r²SCAN predicts that a neutral Pt vacancy in Rh2Pt (space group P-3m1) (27-atom cell, Pt-rich) has a defect formation enthalpy ΔH$_f$ of 1.24 eV.

rev-vdW-DF2 predicts that the (10-10) TiPo surface (space group P6$_3$/mmc) (film 12.9 angstroms in thickness) has a calculated E$_g$ of 0.00 eV.

r²SCAN predicts that the (1 1 0) Pb$_4$GeTe$_5$ surface (space group I4) (film 7.1 angstroms in thickness) has an electron affinity of 3.35 eV.

GGA-PBEsol predicts that Sc2CuGe2 (space group C2/m) (remark: without LO-TO splitting) has a top zone-centre optical mode of 270 cm-1.

r²SCAN predicts that the (0 1 0) CaSn$_2$Te$_3$ surface (space group Immm) (film 9.4 angstroms in thickness) has a calculated E$_g$ of 0.73 eV.

HISS predicts that the (0001) facet of Al (aluminum) (space group R-3m) (film 14.0 angstroms in thickness) has a calculated E$_g$ of 0.00 eV. When bulk Al (phase not stated) is measured, the band gap is 0 eV (a metal, no gap).

r²SCAN predicts that a (100) film of Rb3NiO2 (about 9 Å thick, with Cs for the outermost Rb) has a maximum spin magnetic moment on a single atom of 0.868 Bohr magnetons.

HSE gives the (1 0 0) Cu$_5$Ge surface (space group C2/m) (film 15.3 angstroms in thickness) (remark: doubtful: it includes the strain energy of another functional's geometry) a surface energy per unit area of 1.31 J/m².

HSE predicts that the (11-20) surface of BeCdSSe (space group P3m1) (5.7 Å film) has a calculated E$_g$ of 3.03 eV.

LDA gives Zr substituting for Cd in wurtzite CdS (space group P63mc) (1 in 18) (remark: doubtful: the moment doesn't fit the electron count, so bands are partly filled on this k-mesh) a calculated widest gap in the density of states around E$_F$ of 1.217 eV and a calculated occupied-unoccupied gap of 0.000 eV. Measurements on undoped CdS (P63mc) find a band gap of 2.42 eV (bulk).

HSE gives Sn on the In site (Sn$_\text{In}$) in LiInPb$_2$O$_6$ (space group R3) (on 1 of 4 sublattice sites) (remark: doubtful: it includes the strain energy of another functional's geometry) a substitution energy E$_{sub}$ of -0.64 eV.

r²SCAN predicts that the (1 0 0) Ru$_2$CuO$_6$ surface (space group P4$_2$/mnm) (film 9.0 angstroms in thickness) has a surface energy per unit area of 1.31 J/m².